RPBE on r2SCAN geometries gives vacancy-mediated Mn diffusion in NbN (niobium mononitride) (P-6m2, No. 187) (Nb-site substitutional–vacancy pair, vacancy also on the Nb site) (remark: the same calculation in r2SCAN missed its lab check) an activation energy of diffusion at a fixed vacancy concentration of 2.31 eV.
HSE06 ΔSCF on r2SCAN+rVV10 geometries predicts that a surface Si atom (bonded to N and 2 Si, and to O of the adsorbate; 1.5 Å below the adsorbate-free surface's top heavy atom) beside reacted hexafluoroacetylacetone (enol) (inserted into a surface Si-Si bond) on (NH<sub>2</sub> + H)/Si(100)-(2×1) (one pair per dimer, all NH<sub>2</sub> on one side of the row) (surface coverage 0.85 nm⁻²) (remark: its lab check passed, but had no case like this; other products may be lower) has a Si 2p3/2 core-level binding energy (CLBE, from the surface's pre-adsorption vacuum level, aligned to one measured peak) of 105.00 eV and an E<sub>B</sub>(Si 2p3/2) − E<sub>B</sub>(substrate Si 2p3/2) of 1.64 eV.